formula & space group & case & method & remark & electron affinity χ [eV] \\
\hline
ordered In$_{0.8}$Al$_{0.2}$N & I$\bar{4}$m2, #119 & (100) slab, 5.1 Å film & PBEsol & doubtful: the cells may differ in a second way, such as a distortion that only some of them made, so their differences needn't come from the stated change & 4.69 \\
InAlS$_{3}$ & Cmc2$_{1}$, #36 & freestanding sheet, 1 layer & HSE06+D3 & - & 4.22 \\
Cu2HfS3 & P21/m & (010) surface, 7.3 Å film & optB88-vdW & - & 4.05 \\
PbGeI$_{4}$ & C2/m, #12 & freestanding sheet, 4 layers & HISS+SOC & - & 4.08 \\
Ga$_{5}$NP$_{3}$As & R3m, #160 & (11$\bar{2}$0) slab, 7.5 Å film & r2SCAN & - & 4.05 \\
SrCa$_{2}$O$_{3}$ & P$\bar{3}$m1, #164 & (10$\bar{1}$0) slab, 6.0 Å film & sX-LDA & - & 1.27 \\
LiSnBr3 & - & neutral Sn vacancy in a sheet, 20-atom cell & HSE03 & doubtful & 5.06 \\
ordered InP$_{0.2}$As$_{0.8}$ & Imm2, #44 & (100) slab, 8.5 Å film & LDA & - & 4.33 \\
ZrSnS$_{3}$Se & Pmn2$_{1}$, #31 & freestanding sheet, 3 layers & HISS+SOC & doubtful & 6.05 \\
Pb$_{4}$Cd$_{2}$Se$_{5}$Te & P$\bar{3}$m1, #164 & (10$\bar{1}$0) slab, 7.4 Å film & LAK & - & 3.76 \\
MgCdZn2Te4 & R3m & (11-20) surface, 11.0 Å film & r2SCAN & - & 3.41 \\
Sr5SSe4 & I4/mmm & (100) surface, 4.4 Å film & r2SCAN & - & 1.83 \\